Calculated properties

Within PBE, Ge2Si [C2/m] (+1% biaxial strain in the (001) plane, other dimensions held) is found to have a frequency of the lowest Γ-point optical mode (negative values denote imaginary frequencies) of 87.04 1/cm.